Computed values

[RPBE//r2SCAN+rVV10] Si0.5Ge0.5(100)-(2×1):H surface (one H on each dimer atom) with 6.5 O per nm² then adsorbed, removal of one surface atom as SiO(g), simulation cell with a 1.23 nm² cross-section parallel to the surface (remark: not checked against measurements; a rebuilt layer, which a real surface needn't reach; an upper bound; one random arrangement of the alloy): removal energy (at the easiest site found, with any ligands taken from the surface) = 3.90 eV
[rev-vdW-DF2//r2SCAN+rVV10] initially bare W(110), after adsorbing 3.5 S per nm², removal of one surface atom as W(g), 0.85 nm² cell (remark: not checked against measurements; an upper bound): removal energy (at the easiest site found, with any ligands taken from the surface) = 10.00 eV
[rev-vdW-DF2//r2SCAN+rVV10] ZrN(100) slab, initially bare, with F surface coverage of 14.3 atoms per square nanometre, removal of one surface atom as ZrF(g), simulation cell with a 0.84 nm² cross-section parallel to the surface (remark: not checked against measurements; a rebuilt layer, which a real surface needn't reach; an upper bound; the slab may be too thin): removal energy (at the easiest site found, with any ligands taken from the surface) = 8.37 eV
[RPBE//r2SCAN+rVV10] AlN(0001) (0.75 ML NH2 and 0.25 ML NH3 filling the Al top sites) + 2.0 HF adsorbed per nm², removal of one surface atom as NH3(g), simulation cell with a 1.00 nm² cross-section parallel to the surface (remark: not checked against measurements; an upper bound; the polar slab has an unscreened field): removal energy (at the easiest site found, with any ligands taken from the surface) = 0.09 eV
[RPBE//r2SCAN+rVV10] initially bare Ru(10-10), after adsorbing 13.1 I per nm², removal of one surface atom as RuI4(g), 0.92 nm² cell (remark: not checked against measurements; a rebuilt layer, which a real surface needn't reach; an upper bound; its electronic state is in doubt; r2SCAN+rVV10's magnetism here may be an artefact): removal energy (at the easiest site found, with any ligands taken from the surface) = -0.78 eV
[rev-vdW-DF2//r2SCAN+rVV10] diamond(100)-(2×1), with one H on each dimer atom, after replacing 7.9 H per nm² by Cl, removal of one surface atom as CCl(g), simulation cell with a 1.01 nm² cross-section parallel to the surface (remark: not checked against measurements; an upper bound): removal energy (at the easiest site found, with any ligands taken from the surface) = 9.13 eV
[r2SCAN+rVV10] β-Si3N4(0001) (6.0 OH nm⁻², 6.0 NH nm⁻²) covered with 2.7 nm⁻² of adsorbed HF, removal of one surface atom as NH3(g), simulation cell with a 1.50 nm² cross-section parallel to the surface (remark: not checked against measurements; a rebuilt layer, which a real surface needn't reach; an upper bound; the starting surface has a lower form): removal energy (at the easiest site found, with any ligands taken from the surface) = 0.61 eV
[RPBE//r2SCAN+rVV10] HBr-treated amorphous InGaZnO4 (bare before treatment, 6.0 HBr/nm² adsorbed), removal of one surface atom as InBr3(g), simulation cell with a 1.16 nm² cross-section parallel to the surface (remark: not checked against measurements; a rebuilt layer, which a real surface needn't reach; an upper bound; one patch of a glass that a learned potential made): removal energy (at the easiest site found, with any ligands taken from the surface) = 1.91 eV
[rev-vdW-DF2//r2SCAN+rVV10] F-saturated Si(111) (one F bonded to each top Si atom) after 10.4 F per nm² has been adsorbed, removal of one surface atom as SiF2(g), simulation cell with a 1.15 nm² cross-section parallel to the surface (remark: not checked against measurements; a rebuilt layer, which a real surface needn't reach; an upper bound): removal energy (at the easiest site found, with any ligands taken from the surface) = 1.36 eV
[rev-vdW-DF2//r2SCAN+rVV10] initially bare InP(110), after adsorbing 2.7 F per nm², removal of one surface atom as InF(g), 1.47 nm² cell (remark: not checked against measurements; a rebuilt layer, which a real surface needn't reach; an upper bound): removal energy (at the easiest site found, with any ligands taken from the surface) = 2.15 eV
[RPBE//r2SCAN+rVV10] clean Mo(211) surface, removal of one surface atom as Mo(g), simulation cell with a 0.97 nm² cross-section parallel to the surface (remark: not checked against measurements; an upper bound; its electronic state is in doubt; r2SCAN+rVV10's magnetism here may be an artefact): removal energy (at the easiest site found, with any ligands taken from the surface) = 6.47 eV
[rev-vdW-DF2//r2SCAN+rVV10] OH-terminated amorphous Ta2O5 (restructured, HCl uptake of 4.7 molecules nm⁻²), removal of one surface atom as H2O(g), simulation cell with a 1.27 nm² cross-section parallel to the surface (remark: not checked against measurements; a rebuilt layer, which a real surface needn't reach; an upper bound; one patch of a glass that a learned potential made; the starting surface has a lower form): removal energy (at the easiest site found, with any ligands taken from the surface) = 0.75 eV
[r2SCAN+rVV10] HF-covered tetragonal SrTiO3(001), TiO2-terminated, at 2.5 HF per nm², starting from the bare surface, removal of one surface atom as H2O(g), simulation cell with a 1.21 nm² cross-section parallel to the surface (remark: not checked against measurements; a rebuilt layer, which a real surface needn't reach; an upper bound): removal energy (at the easiest site found, with any ligands taken from the surface) = 1.42 eV
[r2SCAN+rVV10] Ge(110) with 1 ML on-top H (one per top Ge) and 1.5 O/nm² adsorbed, removal of one surface atom as Ge(g), simulation cell with a 1.36 nm² cross-section parallel to the surface (remark: not checked against measurements; an upper bound): removal energy (at the easiest site found, with any ligands taken from the surface) = 5.81 eV
[r2SCAN+rVV10] hydroxylated α-Al2O3(1-102), with 4.1 terminal OH and 4.1 bridging OH per nm², after replacing 8.2 OH per nm² by Cl, removal of one surface atom as AlCl3(g), 1.22 nm² cell (remark: not checked against measurements; a rebuilt layer, which a real surface needn't reach; an upper bound; the starting surface has a lower form): removal energy (at the easiest site found, with any ligands taken from the surface) = 3.82 eV
[RPBE//r2SCAN+rVV10] rearranged form of bare C54-TiSi2(001), after adsorbing 0.6 O per nm², removal of one surface atom as Ti(g), simulation cell with a 1.57 nm² cross-section parallel to the surface (remark: not checked against measurements; a rebuilt layer, which a real surface needn't reach; an upper bound): removal energy (at the easiest site found, with any ligands taken from the surface) = 6.74 eV
[HSE06//r2SCAN+rVV10] amorphous Si2N2O surface carrying 1.7 NH2, 3.4 OH and 3.4 NH per nm², with 5.1 HF per nm² adsorbed, removal of one surface atom as SiF4(g), simulation cell with a 1.18 nm² cross-section parallel to the surface (remark: not checked against measurements; a rebuilt layer, which a real surface needn't reach; an upper bound; one patch of a glass that a learned potential made; the starting surface has a lower form): removal energy (at the easiest site found, with any ligands taken from the surface) = 4.51 eV
[HSE06//r2SCAN+rVV10] fluorinated anatase TiO2(101), with 5.2 terminal F and 5.2 bridging F per nm², after adsorbing 1.7 HF per nm², removal of one surface atom as TiF4(g), simulation cell with a 1.16 nm² cross-section parallel to the surface (remark: not checked against measurements; a rebuilt layer, which a real surface needn't reach; an upper bound): removal energy (at the easiest site found, with any ligands taken from the surface) = 1.01 eV
[rev-vdW-DF2//r2SCAN+rVV10] Rh(100) slab, initially bare, with Cl surface coverage of 20.9 atoms per square nanometre, removal of one surface atom as RhCl(g), simulation cell with a 1.15 nm² cross-section parallel to the surface (remark: not checked against measurements; a rebuilt layer, which a real surface needn't reach; an upper bound; r2SCAN+rVV10's magnetism here may be an artefact): removal energy (at the easiest site found, with any ligands taken from the surface) = 5.01 eV
[HSE06//r2SCAN+rVV10] bare ZrO2(001) (monoclinic, rearranged, 16.8 HF adsorbed per nm²), removal of one surface atom as H2O(g), simulation cell with a 1.07 nm² cross-section parallel to the surface (remark: not checked against measurements; a rebuilt layer, which a real surface needn't reach; an upper bound): removal energy (at the easiest site found, with any ligands taken from the surface) = 0.87 eV
[rev-vdW-DF2//r2SCAN+rVV10] initially clean (100) surface of cubic TaN after 2.6 N per nm² were each replaced by 3 F, removal of one surface atom as TaF(g), simulation cell with a 0.77 nm² cross-section parallel to the surface (remark: not checked against measurements; an upper bound; its electronic state is in doubt; r2SCAN+rVV10's magnetism here may be an artefact; the starting surface has a lower form): removal energy (at the easiest site found, with any ligands taken from the surface) = 8.19 eV
[r2SCAN+rVV10] hydroxylated rutile SnO2(110) with 4.7 terminal and 4.7 bridging OH per nm², 9.3 OH per nm² of which were then replaced by Br, removal of one surface atom as SnBr4(g), simulation cell with a 1.29 nm² cross-section parallel to the surface (remark: not checked against measurements; an upper bound; sensitive to the slab's thickness): removal energy (at the easiest site found, with any ligands taken from the surface) = 2.65 eV
[RPBE//r2SCAN+rVV10] Au(111) slab, initially bare, with Cl surface coverage of 4.6 atoms per square nanometre, removal of one surface atom as AuCl(g), simulation cell with a 0.87 nm² cross-section parallel to the surface (remark: not checked against measurements; an upper bound): removal energy (at the easiest site found, with any ligands taken from the surface) = 1.54 eV